PbCoGdSi₂ (No. 39), at 10 GPa
functional: PBEsol
net magnetization: 1.37 μB/atom

GaFe₃N (No. 63), under biaxial strain of +1% in the (001) plane
functional: HSE06
net magnetization: 1.91 μB/atom

RuRb₂F₆ (No. 164), in the unit cell of Cs₂RuF₆
functional: LDA
net magnetization: 0.22 μB/atom

VMgO₃ (No. 63), under biaxial strain of -2% in the (010) plane
functional: r2SCAN
net magnetization: 0.20 μB/atom

Ni₂CoFe₅ (No. 139), under biaxial strain of -2% in the (001) plane
functional: PBEsol
net magnetization: 1.84 μB/atom

Co2Pt2Ni (Imm2)
functional: PBEsol
net magnetization: 0.98 μB/atom

AuNi₂Pd₉ (No. 123), at 9 GPa
functional: LDA
net magnetization: 0.24 μB/atom

Ni₂Fe₅Mn (No. 131)
functional: PBEsol
net magnetization: 1.81 μB/atom

Ga₄V (No. 229)
functional: LDA
net magnetization: 0.07 μB/atom

CuPd₂Ni₃ (No. 164), at 3 GPa
functional: r2SCAN
net magnetization: 0.51 μB/atom

Cu₁₁Co (No. 12), under biaxial strain of +4.5% in the (010) plane
functional: r²SCAN+rVV10
net magnetization: 0.16 μB/atom

MoCs₂I₃Br₃ (No. 164), under biaxial strain of -1% in the (0001) plane
functional: HSEsol
net magnetization: 0.22 μB/atom